First-principles data

SrCo3Rh2P2 (Cm)
functional: hybrid DFT (HSE06)
computed VBM–CBM gap: 0.0 eV